{"formula": "ferroelectric Pca2_1 Hf0.5Zr0.5O2(001) film sandwiched between O-terminated IrO2(100) electrodes under short-circuit conditions", "case": "8 cation planes thick, ordered alloy, rutile IrO2 strained to fit the film, abrupt single-domain model, polarization counted from cubic fluorite, with 1/2 O added and 1/2 H added for each outermost cation at its top interface, polarized away from the top interface, at the interface that the polarization points toward", "xc": "r2SCAN+rVV10", "remark": "not checked against measurements; the film reconstructed here", "2D density of Zr(film)···O(electrode) close contacts [per nm²]": 6.3, "smallest interatomic separation between film-side Zr and electrode-side O [Å]": 2.06, "average length of interfacial contacts between Zr atoms of the film and O atoms of the electrode [Å]": 2.26, "2D density of Hf(film)···Ir(electrode) close contacts [per nm²]": 6.3, "smallest interatomic separation between film-side Hf and electrode-side Ir [Å]": 2.69, "average length of interfacial contacts between Hf atoms of the film and Ir atoms of the electrode [Å]": 3.24}
{"formula": "ferroelectric Pca2_1 Hf0.5Zr0.5O2(001) film sandwiched between O-terminated RuO2(100) electrodes under short-circuit conditions", "case": "8 cation planes thick, ordered alloy, rutile RuO2 strained to fit the film, abrupt single-domain model, polarization counted from cubic fluorite, with 1/2 O added and 1/2 H added for each outermost cation at its top interface, polarized away from the top interface, at the interface that the polarization points toward", "xc": "r2SCAN+rVV10", "remark": "not checked against measurements; the film became distorted at an interface; the film reconstructed here", "2D density of Zr(film)···O(electrode) close contacts [per nm²]": 6.3, "smallest interatomic separation between film-side Zr and electrode-side O [Å]": 2.04, "average length of interfacial contacts between Zr atoms of the film and O atoms of the electrode [Å]": 2.22, "2D density of Hf(film)···Ru(electrode) close contacts [per nm²]": 6.3, "smallest interatomic separation between film-side Hf and electrode-side Ru [Å]": 2.67, "average length of interfacial contacts between Hf atoms of the film and Ru atoms of the electrode [Å]": 3.22}